First-principles data

* TiB2 [P6/mmm], zinc replacing titanium, chemical potentials bounded by the elemental phases or spontaneous vacancy formation, competing compounds not considered: RPBE on r²SCAN geometries (remark: not checked against measurements; may not be converged with the cell's size) solution energy (Ti-rich, Zn from bulk Zn) 4.82 eV, solution energy (B-rich, Zn from bulk Zn) 1.71 eV
* Mo3Si [Pm-3n], bound Cl–vacancy pair, with the vacancy on the Si site,, Cl adjacent to 12 Mo, relative to the defect-free crystal and gas-phase Cl2, pure Si as reservoir for the removed Si: r²SCAN+rVV10 on rescaled r²SCAN geometries (remark: not checked against measurements) solution energy (without zero-point energy) 5.00 eV, solution energy (with zero-point energy from r2SCAN) 5.02 eV
* Ti3SiC2 [P6_3/mmc], potassium replacing titanium, energetically preferred site among the inequivalent ones: RPBE on r²SCAN geometries (remark: not checked against measurements) solution energy (against bulk K and bulk Ti) 6.09 eV
* TaC [Fm-3m], bound Br–vacancy pair, with the vacancy on the C site,, Br coordinated by 6 Ta and 12 C, vacancy formation energy included, Br referenced to Br2 gas and removed C to elemental C: r2SCAN (remark: not checked against measurements) solution energy (without zero-point energy) 5.41 eV, solution energy (with zero-point energy) 5.44 eV